First-principles data

DFT-HSE06 run on MnLiKO2 (space group C2/m) finished: high-frequency dielectric constant = 3.17, refractive index = 1.78, linear birefringence = 0.057, reflectivity below the band gap = 0.079, electronic polarisability = 6.72 Å³ per formula unit
DFT-r2SCAN run on SrCuO2 (space group Cmcm), at 300 K finished: median mean free path of heat carriers = 32 nm, median group speed of heat-conducting phonon modes = 3.2 km/s, median lifetime of the phonons responsible for heat conduction = 9.6 ps